1. PdHfGe2 (space group #123): SevenNet-0 (machine-learned potential) elastic constant C44 33.15 GPa, Poisson's ratio from the Hill-averaged bulk and shear moduli 0.401
2. Sn2PtPdS8 (space group #2), biaxially strained by +3.6% in the (100) plane, cell otherwise fixed: PBEsol+DMFT largest long-lived d-shell local moment in the paramagnetic state 0.000 μ_B, largest instantaneous d-electron local moment 0.984 μ_B
3. HgRb4Sb2 (space group #166): PBEsol elastic constant C13 5.89 GPa, elastic constant C33 29.85 GPa, elastic constant C44 2.96 GPa, Poisson's ratio from the Hill-averaged bulk and shear moduli 0.307, polycrystalline longitudinal sound velocity 2.224 km s⁻¹, vt (polycrystal) 1.173 km s⁻¹
4. Ti2CN (space group #194): HSE06 DOS near EF (about ±0.2 eV) 0.299 states/eV per atom
5. ordered Sn0.25Si0.75 (space group #59), biaxially strained by -2.25% in the (010) plane, cell otherwise fixed: evGW0@r²SCAN theoretical E_gap 0.7 eV
6. Ti2SnS3Se3 (space group P3m1): HSE06+D3(BJ) (remark: doubtful) theoretical E_gap 0.2 eV
7. Zn3Cd4S6Se (space group #160), biaxially strained by -0.5% in the (0001) plane: HSE06 cell parameter a 4.014 Å, lattice constant c 70.31 Å, mass density 4.657 g/cm³, average distance from each atom to its closest neighbor 2.442 Å, shortest Se–neighbor distance in the first coordination shell 2.456 Å, distance from selenium to the furthest atom in its first coordination sphere 2.586 Å
8. Nb3W4Mo (space group P4/mmm): PBEsol lowest ω_opt(Γ) (< 0 if imaginary) 64.57 cm^-1, 300 K lattice-scattering resistivity in the basal plane 3.940 μΩ cm, 300 K lattice-scattering resistivity along c 5.125 μΩ cm, λe-ph 0.226, electronic mean free path at T = 300 K 19.78 nm
9. Y2InSn (space group Amm2): PBEsol (remark: without LO-TO splitting) top zone-centre optical mode 173 cm^-1
10. Zn3MnTe4 (space group #111), biaxially strained by -0.8% in the (110) plane: r2SCAN magnetic moment 0.0 μB per atom
11. AgHS (space group #39), biaxially strained by +1.5% in the (100) plane: PET-OMat-S+D3(BJ) (machine-learned potential) lowest ω_opt(Γ) (< 0 if imaginary) 40.34 cm^-1
12. RuCaO4 (space group #88), biaxially strained by +1% in the (001) plane: r²SCAN0 theoretical direct band gap 3.435 eV, max. atomic spin moment ms 1.189 μ_B